## Mn2PdZn9 [C2/m]
r²SCAN results
Pd quadrupolar coupling magnitude: 62.2 MHz
highest Pd NQR frequency: 16.9 MHz

## Ca2MoF8 [C2/m]
r2SCAN+U results
electron effective mass along [010]: 0.66 m_0

## Cs2SeBr2F4 [I4/mmm]
r2SCAN+rVV10 shifted to the HSE06 gap results
ordinary-ray index of refraction at a wavelength of 589 nm: 1.78
index of refraction for c-polarized light (589 nm): 5.17

## CrMo2Te4Se2 [R3m]
r2SCAN+rVV10 results
number of electrons in occupied 3d states per Cr atom: 4.9
Cr 3d-band center vs. EF (occupied states): -2.05 eV
number of electrons in occupied 4d states per Mo atom: 5.5
Mo 4d-band center vs. EF (occupied states): -2.21 eV
number of electrons in occupied 5s states per Te atom: 1.8
Te 5s-band center vs. EF (occupied states): -11.22 eV

## Ti4PdSi [P4/mcc]
r²SCAN results
magnetization M: 0.00 μB/atom

## Ba4SbTe2I [P2/m]
r2SCAN+rVV10 results
E_above_hull: 23 meV per atom
crystal binding energy relative to isolated atoms: 4.14 eV per atom
crystallographic density Dx: 4.99 g cm⁻³
formation energy with SOC: -1.863 eV per atom

## CaMn2Si4O12 [P1]
r2SCAN+U shifted to the HSE06 gap results
refractive index at 589 nm in a direction 12° from the a axis: 1.73
index of refraction at 589 nm for light polarized 14° from the c-axis: 1.84
principal refractive index at 589 nm (26° from b): 1.91

## Hf2InN [R-3m]
r²SCAN results
N(EF): 0.35 per eV per atom

## Na2Ca3PbO6 [C2/m]
r²SCAN results
band gap Eg neglecting spin-orbit coupling (r2SCAN): 2.22 eV

## Rb2RhF6 [P-3m1]
r²SCAN results
mean Rb Bader volume: 23.9 Å^3
mean Rh Bader volume: 10.4 Å^3
mean F Bader volume: 14.4 Å^3

## Cs2NaAu2 [C2/c]
r²SCAN results
reflectance at a wavelength of 450 nm: 24 %
reflectance at a wavelength of 550 nm: 22 %
reflectance at a wavelength of 633 nm: 28 %
reflectance at a wavelength of 650 nm: 29 %

## Rb4Cd2PbSn [Amm2]
r2SCAN shifted to the HSE06 gap results
zero-frequency electronic refractive index: 3.34
ε∞: 11.2
n(589 nm): 4.03
static electronic birefringence: 0.726
birefringence Δn at 589 nm: 2.549
photon energy at which the direct absorption coefficient reaches 1 μm⁻¹: 0.78 eV

## BiScF6 [R-3]
r²SCAN results
stiffness coefficient c11: 22.6 GPa
stiffness coefficient c12: -15.1 GPa
stiffness coefficient c13: 8.0 GPa
stiffness coefficient c33: 38.9 GPa
stiffness coefficient c44: 25.5 GPa
stiffness coefficient c14: -13.4 GPa

## Zr2Zn3In3 [Pmmm]
r²SCAN results
Zn–In nearest-neighbor distance: 2.89 Å
Zr–Zn nearest-neighbor distance: 2.96 Å

## CaCoIn6 [P4/mmm]
r²SCAN results
mean Bader effective charge QB of Ca: 1.39 e
mean Bader effective charge QB of Co: -0.46 e
mean Bader effective charge QB of In: -0.15 e

## Ir2VGa [I4/mmm]
r²SCAN results
resistivity–mean free path product along the worst axis: 24.5 ×10⁻¹⁶ Ω m²
transport spin polarization Pt: -18 %

## Gd3AlC [Pm-3m]
r²SCAN results
5d-projected local density of states at the Fermi level per eV per gadolinium atom: 0.058
4f-projected local density of states at the Fermi level per eV per gadolinium atom: 0.005
3p-projected local density of states at the Fermi level per eV per aluminum atom: 0.089
2p-projected local density of states at the Fermi level per eV per carbon atom: 0.11

## C14H10BrN3O3 [P1]
r2SCAN+rVV10 results
E_form: -0.05 eV per atom

## PbSnSe2 [P4/mmm]
r2SCAN+rVV10 results
ε1 at 633 nm: 26
ε2 at 633 nm: 24

## K2HgSn [Cmcm]
r²SCAN results
number of electrons in occupied 3p states per K atom: 6.0
barycentre of the filled part of the K 3p band referenced to the valence band edge Ev: -15.45 eV
number of electrons in occupied 5d states per Hg atom: 9.9
barycentre of the filled part of the Hg 5d band referenced to the valence band edge Ev: -7.47 eV
number of electrons in occupied 5s states per Sn atom: 1.7
barycentre of the filled part of the Sn 5s band referenced to the valence band edge Ev: -6.55 eV

## Ca2InGa2 [Cmmm]
r²SCAN results
volume-normalized absorption cross section of a small nanosphere in water (400–700 nm): 22 μm²/μm³
volume-normalized absorption cross section of a small nanosphere in water (700–1350 nm): 5.7 μm²/μm³

## L12 Mn3Sb [Pm-3m]
r²SCAN results
reflectance at a wavelength of 450 nm: 47 %
reflectance at a wavelength of 550 nm: 45 %
reflectance at a wavelength of 633 nm: 47 %
reflectance at a wavelength of 650 nm: 47 %

## LaRh4Ir2 [I4/mmm]
r²SCAN results
E_form: -0.28 eV per atom

## K2TaO3F [I4mm]
r2SCAN shifted to the HSE06 gap results
photon energy at which the direct absorption coefficient reaches 1 μm⁻¹: 4.72 eV
calculated absorption onset relative to the band gap: 0.88 eV
photon energy at which the direct absorption coefficient reaches 10 μm⁻¹: 4.79 eV
direct contribution to the absorption coefficient at 589 nm: 0.00 per μm
photovoltaic efficiency limit of a 0.5 μm film from direct optical transitions: 0.0 %